Computed values

gas-phase reaction SO2Cl2 → SO2Cl + Cl by a collision-limit estimate on ωB97M(2)//PBE0-D3(BJ) (remark: not checked against measurements) -> upper limit of log10 k∞ (k∞ in s⁻¹) at 200 °C -9.7, upper limit of log10 k∞ (k∞ in s⁻¹) at 300 °C -5.0, upper limit of log10 k∞ (k∞ in s⁻¹) at 400 °C -1.6
gas-phase reaction NiCl2(tmeda) → NiCl(tmeda) + Cl, tmeda: tetramethylethylenediamine by a collision-limit estimate on PBE0-D3(BJ) (remark: not checked against measurements) -> upper limit of log10 k∞ (k∞ in s⁻¹) at 200 °C -22.5, upper limit of log10 k∞ (k∞ in s⁻¹) at 300 °C -15.6, upper limit of log10 k∞ (k∞ in s⁻¹) at 400 °C -10.7
gas-phase reaction AsMe2(NMe2) → AsMe2 + NMe2 by a collision-limit estimate on ωB97M(2)//PBE0-D3(BJ) (remark: not checked against measurements) -> upper limit of log10 k∞ (k∞ in s⁻¹) at 200 °C -8.0, upper limit of log10 k∞ (k∞ in s⁻¹) at 300 °C -3.2, upper limit of log10 k∞ (k∞ in s⁻¹) at 400 °C 0.1
gas-phase reaction BFCl2 → BCl2 + F by a collision-limit estimate on CCSD(T)//PBE0-D3(BJ) (remark: not checked against measurements) -> upper limit of log10 k∞ (k∞ in s⁻¹) at 200 °C -58.4, upper limit of log10 k∞ (k∞ in s⁻¹) at 300 °C -45.2, upper limit of log10 k∞ (k∞ in s⁻¹) at 400 °C -35.9
gas-phase reaction SnCl2(NCMe) → SnCl2 + MeCN, NCMe: acetonitrile by a collision-limit estimate on ωB97M(2)//PBE0-D3(BJ) (remark: not checked against measurements) -> upper limit of log10 k∞ (k∞ in s⁻¹) at 200 °C 10.5, upper limit of log10 k∞ (k∞ in s⁻¹) at 300 °C 11.6, upper limit of log10 k∞ (k∞ in s⁻¹) at 400 °C 12.4
gas-phase reaction Ni(CO)3(NMe3) → Ni(CO)3 + NMe3 by a collision-limit estimate on CCSD(T)//PBE0-D3(BJ) (remark: not checked against measurements; the program warned about an electronic state) -> upper limit of log10 k∞ (k∞ in s⁻¹) at 200 °C 8.2, upper limit of log10 k∞ (k∞ in s⁻¹) at 300 °C 10.0, upper limit of log10 k∞ (k∞ in s⁻¹) at 400 °C 11.3
gas-phase reaction BCl(NH2)2 → B(NH2)2 + Cl by a collision-limit estimate on ωB97M-V//PBE0-D3(BJ) (remark: not checked against measurements) -> upper limit of log10 k∞ (k∞ in s⁻¹) at 200 °C -40.9, upper limit of log10 k∞ (k∞ in s⁻¹) at 300 °C -30.8, upper limit of log10 k∞ (k∞ in s⁻¹) at 400 °C -23.7
the gas-phase reaction Li(hfac) → Li + hfac, hfac: hexafluoroacetylacetonato by a collision-limit estimate on r2SCAN-D4//PBE0-D3(BJ) (remark: not checked against measurements) -> upper limit of log10 k∞ (k∞ in s⁻¹) at 200 °C -40.0, upper limit of log10 k∞ (k∞ in s⁻¹) at 300 °C -29.9, upper limit of log10 k∞ (k∞ in s⁻¹) at 400 °C -22.9
gas-phase reaction Hf(iPr)Cl3 → HfCl3 + iPr by a collision-limit estimate on r2SCAN-D4//PBE0-D3(BJ) (remark: not checked against measurements) -> upper limit of log10 k∞ (k∞ in s⁻¹) at 200 °C -10.0, upper limit of log10 k∞ (k∞ in s⁻¹) at 300 °C -5.0, upper limit of log10 k∞ (k∞ in s⁻¹) at 400 °C -1.4
the gas-phase reaction Ge(allyl)Cl3 → GeCl3 + allyl by a collision-limit estimate on PBE0-D3(BJ) (remark: not checked against measurements) -> upper limit of log10 k∞ (k∞ in s⁻¹) at 200 °C -8.5, upper limit of log10 k∞ (k∞ in s⁻¹) at 300 °C -3.7, upper limit of log10 k∞ (k∞ in s⁻¹) at 400 °C -0.3
gas-phase reaction Nb(NtBu)F3 → Nb(NtBu)F2 + F by a collision-limit estimate on r2SCAN-D4//PBE0-D3(BJ) (remark: not checked against measurements) -> upper limit of log10 k∞ (k∞ in s⁻¹) at 200 °C -48.8, upper limit of log10 k∞ (k∞ in s⁻¹) at 300 °C -37.2, upper limit of log10 k∞ (k∞ in s⁻¹) at 400 °C -29.0
the gas-phase reaction SnH2(thf) → SnH2 + THF, thf: tetrahydrofuran by a collision-limit estimate on PBE0-D3(BJ) (remark: not checked against measurements) -> upper limit of log10 k∞ (k∞ in s⁻¹) at 200 °C 9.2, upper limit of log10 k∞ (k∞ in s⁻¹) at 300 °C 10.5, upper limit of log10 k∞ (k∞ in s⁻¹) at 400 °C 11.4
gas-phase reaction Al(hfac)3 → Al(hfac)2 + hfac, hfac: hexafluoroacetylacetonato by a collision-limit estimate on r2SCAN-D4//PBE0-D3(BJ) (remark: not checked against measurements; the program warned about an electronic state) -> upper limit of log10 k∞ (k∞ in s⁻¹) at 200 °C -21.7, upper limit of log10 k∞ (k∞ in s⁻¹) at 300 °C -14.1, upper limit of log10 k∞ (k∞ in s⁻¹) at 400 °C -8.7
gas-phase reaction [Cd(OEt)2]2 → 2 Cd(OEt)2 by a collision-limit estimate on PBE0-D3(BJ) (remark: not checked against measurements) -> upper limit of log10 k∞ (k∞ in s⁻¹) at 200 °C 2.5, upper limit of log10 k∞ (k∞ in s⁻¹) at 300 °C 5.4, upper limit of log10 k∞ (k∞ in s⁻¹) at 400 °C 7.4
gas-phase reaction SbMe2Ph → SbMe2 + Ph by a collision-limit estimate on CCSD(T)//PBE0-D3(BJ) (remark: not checked against measurements) -> upper limit of log10 k∞ (k∞ in s⁻¹) at 200 °C -13.3, upper limit of log10 k∞ (k∞ in s⁻¹) at 300 °C -7.6, upper limit of log10 k∞ (k∞ in s⁻¹) at 400 °C -3.7
gas-phase reaction Mo(C2Me2)(CO)5 → Mo(C2Me2)(CO)4 + CO, C2Me2: 2-butyne by a collision-limit estimate on ωB97M(2)//PBE0-D3(BJ) (remark: not checked against measurements) -> upper limit of log10 k∞ (k∞ in s⁻¹) at 200 °C 6.9, upper limit of log10 k∞ (k∞ in s⁻¹) at 300 °C 8.7, upper limit of log10 k∞ (k∞ in s⁻¹) at 400 °C 10.0
the gas-phase reaction InMe2(NHiPr) → InMe2 + NHiPr by a collision-limit estimate on ωB97M(2)//PBE0-D3(BJ) (remark: not checked against measurements) -> upper limit of log10 k∞ (k∞ in s⁻¹) at 200 °C -13.4, upper limit of log10 k∞ (k∞ in s⁻¹) at 300 °C -7.6, upper limit of log10 k∞ (k∞ in s⁻¹) at 400 °C -3.4
the gas-phase reaction Si(SiH3)Cl3 → Si(SiH3)Cl2 + Cl by a collision-limit estimate on ωB97M(2)//PBE0-D3(BJ) (remark: not checked against measurements) -> upper limit of log10 k∞ (k∞ in s⁻¹) at 200 °C -32.0, upper limit of log10 k∞ (k∞ in s⁻¹) at 300 °C -23.4, upper limit of log10 k∞ (k∞ in s⁻¹) at 400 °C -17.3
gas-phase reaction SiH(OMe)3 → Si(OMe)3 + H by a collision-limit estimate on ωB97M(2)//PBE0-D3(BJ) (remark: not checked against measurements) -> upper limit of log10 k∞ (k∞ in s⁻¹) at 200 °C -28.6, upper limit of log10 k∞ (k∞ in s⁻¹) at 300 °C -20.7, upper limit of log10 k∞ (k∞ in s⁻¹) at 400 °C -15.2
gas-phase reaction Ga(OSiMe3)3 → Ga(OSiMe3)2 + OSiMe3 by a collision-limit estimate on ωB97M(2)//PBE0-D3(BJ) (remark: not checked against measurements) -> upper limit of log10 k∞ (k∞ in s⁻¹) at 200 °C -29.1, upper limit of log10 k∞ (k∞ in s⁻¹) at 300 °C -20.3, upper limit of log10 k∞ (k∞ in s⁻¹) at 400 °C -14.1
the gas-phase reaction Ti(OH)3 → Ti(OH)2 + OH by a collision-limit estimate on PBE0-D3(BJ) (remark: not checked against measurements) -> upper limit of log10 k∞ (k∞ in s⁻¹) at 200 °C -36.2, upper limit of log10 k∞ (k∞ in s⁻¹) at 300 °C -27.0, upper limit of log10 k∞ (k∞ in s⁻¹) at 400 °C -20.6
gas-phase reaction Ga(vinyl)Cl2 → GaCl2 + vinyl by a collision-limit estimate on CCSD(T)//PBE0-D3(BJ) (remark: not checked against measurements) -> upper limit of log10 k∞ (k∞ in s⁻¹) at 200 °C -19.9, upper limit of log10 k∞ (k∞ in s⁻¹) at 300 °C -13.1, upper limit of log10 k∞ (k∞ in s⁻¹) at 400 °C -8.4
gas-phase reaction InCl2(dmp) → InCl2 + dmp, dmp: 3-dimethylaminopropyl by a collision-limit estimate on ωB97M(2)//PBE0-D3(BJ) (remark: not checked against measurements) -> upper limit of log10 k∞ (k∞ in s⁻¹) at 200 °C -18.4, upper limit of log10 k∞ (k∞ in s⁻¹) at 300 °C -11.6, upper limit of log10 k∞ (k∞ in s⁻¹) at 400 °C -6.7
gas-phase reaction WOF4(NCMe) → WOF4 + MeCN, NCMe: acetonitrile by a collision-limit estimate on ωB97M(2)//PBE0-D3(BJ) (remark: not checked against measurements) -> upper limit of log10 k∞ (k∞ in s⁻¹) at 200 °C 7.8, upper limit of log10 k∞ (k∞ in s⁻¹) at 300 °C 9.3, upper limit of log10 k∞ (k∞ in s⁻¹) at 400 °C 10.3